Computed values

| formula | space group | system | functional | E_surf [J m-2] |
|---|---|---|---|---|
| NiAl6 | R-3m | (11-20) surface, 7.1 Å film | PET-OMat-S (machine-learned potential) | 1.07 |
| PtCoOSe | R3m | (11-20) surface, 9.4 Å film | MACE-MPA-0 (machine-learned potential) | 0.16 |
| (010) monoclinic GeSiO4 surface | P2_1/c | 6.5-Å-thick slab | SevenNet-0 (machine-learned potential) | 0.85 |
| orthorhombic strontium copper oxide (Sr2CuO3) | Immm | (001) facet, 6.4-Å-thick slab | PBE+D3 | 0.82 |